Simulation summary

(110)-oriented orthorhombic Mo<sub>2</sub>NbPt surface (No. 40), t<sub>film</sub> = 10.2 Å
functional: MACE-MPA-0 (machine-learned potential)
surface energy γ: 2.46 J/m^2

(10-10)-oriented hexagonal Al<sub>3</sub>Nb<sub>2</sub>Ni surface (No. 194), t<sub>film</sub> = 4.4 Å
functional: DFT (PBEsol)
surface energy γ: 2.27 J/m^2

(100)-oriented tetragonal As<sub>2</sub>F<sub>2</sub>OSr<sub>2</sub>Ti<sub>2</sub> surface (No. 139), t<sub>film</sub> = 4.0 Å
functional: PET-OMat-S (machine-learned potential)
surface energy γ: 0.73 J/m^2

(010)-oriented monoclinic NiPdSn<sub>4</sub> surface (No. 14), t<sub>film</sub> = 10.4 Å
functional: r2SCAN+rVV10
remark: doubtful: it includes the strain energy of another functional's geometry
surface energy γ: 0.91 J/m^2

(010)-oriented orthorhombic AuS<sub>2</sub>ScSeSn surface (No. 63), t<sub>film</sub> = 7.0 Å
functional: r2SCAN+SOC
remark: doubtful: it includes the strain energy of another functional's geometry
surface energy γ: 0.25 J/m^2

(110)-oriented tetragonal Pt<sub>4</sub>Ta<sub>3</sub> surface (No. 139), t<sub>film</sub> = 7.1 Å
functional: HSE06 hybrid DFT
remark: doubtful: it includes the strain energy of another functional's geometry
surface energy γ: 2.10 J/m^2

(100)-oriented tetragonal CuPd<sub>2</sub>Sc surface (No. 139), t<sub>film</sub> = 8.0 Å
functional: r2SCAN+SOC
surface energy γ: 1.73 J/m^2

(100)-oriented tetragonal BaCuSi surface (No. 129), t<sub>film</sub> = 6.2 Å
functional: r2SCAN meta-GGA
surface energy γ: 0.66 J/m^2

tetragonal cadmium sulphide (CdS) (No. 136), (110) surface plane, t<sub>film</sub> = 7.5 Å
functional: r2SCAN meta-GGA
surface energy γ: 1.20 J/m^2

(11-20)-oriented hexagonal CuRu surface (No. 187), t<sub>film</sub> = 3.9 Å
functional: MACE-MPA-0 (machine-learned potential)
surface energy γ: 2.03 J/m^2

(110)-oriented tetragonal Co<sub>5</sub>Fe surface (No. 123), t<sub>film</sub> = 3.5 Å
functional: vdW-DF-C09
remark: doubtful: it includes the strain energy of another functional's geometry
surface energy γ: 3.40 J/m^2

(11-20)-oriented trigonal C<sub>2</sub>Hf<sub>2</sub>NZr surface (No. 164), t<sub>film</sub> = 9.8 Å
functional: r2SCAN meta-GGA
surface energy γ: 3.50 J/m^2

(110)-oriented tetragonal InLa<sub>2</sub>Zn surface (No. 123), t<sub>film</sub> = 8.0 Å
functional: r2SCAN meta-GGA
surface energy γ: 0.85 J/m^2

ScZrP2 (R-3m), (11-20) surface, 5.5 Å film
functional: HSE06 hybrid DFT
remark: doubtful: it includes the strain energy of another functional's geometry
surface energy γ: 1.72 J/m^2

(10-10)-oriented hexagonal Bi<sub>2</sub>Ca<sub>3</sub>Sb surface (No. 193), t<sub>film</sub> = 14.3 Å
functional: SCAN+rVV10
remark: doubtful: it includes the strain energy of another functional's geometry
surface energy γ: 0.73 J/m^2

LuCuAs2 (P4/nmm), (100) surface, 3.8 Å film
functional: mBEEF
remark: doubtful: it includes the strain energy of another functional's geometry
surface energy γ: 0.92 J/m^2

(11-20)-oriented rhombohedral Ag<sub>3</sub>Al surface (No. 166), t<sub>film</sub> = 4.3 Å
functional: DFT (PBEsol)
surface energy γ: 1.22 J/m^2

HfNb2Sn (P21/m), (010) surface, 3.6 Å film
functional: DFT (PBEsol)
surface energy γ: 2.09 J/m^2

(100)-oriented tetragonal Ti<sub>5</sub>WZn<sub>2</sub> surface (No. 139), t<sub>film</sub> = 11.3 Å
functional: DFT (PBEsol)
surface energy γ: 2.11 J/m^2

(110)-oriented orthorhombic RhSrZn surface (No. 62), t<sub>film</sub> = 7.7 Å
functional: r2SCAN+D3(BJ)-ATM
surface energy γ: 1.13 J/m^2

Cs2NpBr6 (Fm-3m), (111) surface, 19.0 Å film
functional: PBEsol+U+D3(BJ)
remark: doubtful: it includes the strain energy of another functional's geometry
surface energy γ: 0.10 J/m^2

Ti5In6 (Immm), (001) surface, 13.2 Å film
functional: DFT (PBEsol)
surface energy γ: 1.48 J/m^2

(100)-oriented tetragonal CuGeSiTi surface (No. 129), t<sub>film</sub> = 5.4 Å
functional: HSE06 hybrid DFT
remark: doubtful: it includes the strain energy of another functional's geometry
surface energy γ: 1.99 J/m^2

tetragonal AlLiSe₂ (I4̄2d, no. 122), (110) surface, thickness t = 6.2 Å
functional: LAK
remark: doubtful: it includes the strain energy of another functional's geometry
surface energy γ: 0.59 J/m^2

(100)-oriented monoclinic F<sub>4</sub>NbOTl surface (No. 5), t<sub>film</sub> = 4.6 Å
functional: SevenNet-0 (machine-learned potential)
surface energy γ: 0.18 J/m^2

NpAsS (P4/nmm), (100) surface, 7.6 Å film
functional: DFT (PBEsol)
surface energy γ: 1.30 J/m^2

(100)-oriented monoclinic F<sub>8</sub>NiPd<sub>2</sub> surface (No. 12), t<sub>film</sub> = 4.5 Å
functional: SOGGA
remark: not the ground state; doubtful: it includes the strain energy of another functional's geometry
surface energy γ: 0.74 J/m^2

CaYCu2Ga4 (Amm2), (010) surface, 10.6 Å film
functional: DFT-LDA
remark: doubtful: it includes the strain energy of another functional's geometry
surface energy γ: 1.47 J/m^2

(010)-oriented orthorhombic Pt<sub>2</sub>W surface (No. 71), t<sub>film</sub> = 3.9 Å
functional: r2SCAN+SOC
surface energy γ: 2.78 J/m^2

(100)-oriented tetragonal PSe<sub>3</sub>Sn<sub>4</sub> surface (No. 139), t<sub>film</sub> = 11.6 Å
functional: r2SCAN meta-GGA
surface energy γ: 0.19 J/m^2

(0001)-oriented rhombohedral Ir<sub>3</sub>Sc<sub>4</sub> surface (No. 166), t<sub>film</sub> = 14.6 Å
functional: r2SCAN+SOC
surface energy γ: 1.15 J/m^2

(001)-oriented monoclinic In<sub>5</sub>Sn<sub>2</sub> surface (No. 12), t<sub>film</sub> = 14.7 Å
functional: DFT (PBEsol)
surface energy γ: 0.52 J/m^2